* 4H-silicon carbide in P6$_{3}$mc, silicon-site vacancy complexed with fluorine incorporated on the carbon sublattice, 4H polytype, -3 charge state, Si site with 4 C neighbors at 1.88–1.89 Å and C site with 4 Si neighbors at 1.88–1.90 Å: DFT (r2SCAN) (remark: such values missed their lab check; the frozen core may make Si's shifts 10 to 20% too large) initial-state chemical shift of the silicon 2p binding energy, referenced to the perfect lattice, for the atom with the higher value of 2 distinct kinds lying 3.1 Å from the centre of the defect -1.50 eV, initial-state Si 2p core-level binding energy shift relative to the pristine crystal for an atom 3.5 Å from the defect center -1.57 eV, Si 2p binding-energy shift from the defect-free crystal in the initial-state approximation (average of 2 atoms 3.6 Å from the defect center) -1.54 eV, initial-state Si 2p core-level binding energy shift relative to the pristine crystal for an atom 3.8 Å from the defect center -1.45 eV